Simulation summary

1. gas-phase reaction AlH(NMe2)2 → Al(NMe2)2 + H: a collision-limit estimate on r2SCAN-D4//PBE0-D3(BJ) (remark: not checked against measurements) log10 k_∞ (s⁻¹), upper bound, 200 °C -21.5, log10 k_∞ (s⁻¹), upper bound, 300 °C -14.8, log10 k_∞ (s⁻¹), upper bound, 400 °C -10.1